Simulation summary

| crystal | space group | method | V/N [Å^3/atom] |
|---|---|---|---|
| half-Heusler FeNbSb | - | r2SCAN | 17.3 |
| BaSrCa2Te4 | P2/m | r2SCAN+rVV10 | 35.9 |
| MnPtZnGa intermetallic | I-4m2, #119 | r2SCAN | 14.3 |
| LaAu2Al intermetallic | Pnma, #62 | r2SCAN | 21.7 |
| calcium palladium gallium arsenide (Ca2Pd4GaAs3) | P-4m2, #115 | r2SCAN | 18.8 |
| YZrGa3 intermetallic | Cmcm, #63 | r2SCAN | 20.1 |
| FLaO4Te | C2/m, #12 | r2SCAN | 18.6 |
| C16H9F4IN4O | P-1, #2 | r2SCAN+rVV10 | 10.9 |
| SrCu2SiS4 | I222 | r2SCAN | 20.3 |
| lead manganese osmium oxide (Pb2MnOsO8) | Cmmm, #65 | r2SCAN | 12.4 |
| cesium potassium cadmium bromide (Cs2KCd2Br7) | I4/mmm, #139 | r2SCAN+rVV10 | 35.2 |
| titanium boride (Ti2B3) | Cmcm, #63 | r2SCAN | 9.3 |
| V5Mo3 | P4/mmm | r2SCAN | 14.0 |
| cesium yttrium scandium sulfide (Cs3Y2ScS6) | C2/m, #12 | r2SCAN+rVV10 | 27.6 |
| cesium lead selenide (Cs6PbSe4) | P63mc, #186 | r2SCAN+rVV10 | 42.8 |
| AsP2Sr6 | Pnnm, #58 | r2SCAN+rVV10 | 39.5 |